{"compound": "AlCu2W", "space_group": "#225", "method": "PBE", "remark": "doubtful", "formation energy [eV/atom]": 0.3}
{"compound": "N6NbTi5", "space_group": "#164", "method": "SevenNet-0 (machine-learned potential)", "formation energy [eV/atom]": -1.7}
{"compound": "CoIn2Na3O6", "space_group": "#12", "method": "LDA", "remark": "doubtful: it includes the strain energy of another functional's geometry", "formation energy [eV/atom]": -1.8}
{"compound": "Fe6NbSi6", "space_group": "#191", "method": "PBEsol", "formation energy [eV/atom]": -0.5}
{"compound": "HgPbSeTe", "space_group": "#156", "method": "PET-MAD-S 1.6 (machine-learned potential)", "formation energy [eV/atom]": -0.3}
{"compound": "Bi2FeO6Sc", "space_group": "#146", "method": "revPBE", "remark": "not the ground state; doubtful: it includes the strain energy of another functional's geometry", "formation energy [eV/atom]": -1.6}
{"compound": "Sr2SnZrO6", "space_group": "P4/mmm", "method": "MACE-MPA-0 (machine-learned potential)", "formation energy [eV/atom]": -2.9}
{"compound": "LaSc2BO6", "space_group": "R32", "method": "vdW-DF-C09", "remark": "doubtful: it includes the strain energy of another functional's geometry", "formation energy [eV/atom]": -3.3}